Computed values

scalar-relativistic r²SCAN run on isolated system of one neutral osmium atom and one neutral mercury atom, lowest electronic state found, head-on collision, by centre-of-mass energy (remark: not checked against measurements; lacks spin-orbit coupling, which matters here) finished: distance of closest approach (at 1 eV) = 2.219 Å, distance of closest approach (at 3 eV) = 2.062 Å, distance of closest approach (at 10 eV) = 1.822 Å, distance of closest approach (at 30 eV) = 1.566 Å, distance of closest approach (at 100 eV) = 1.275 Å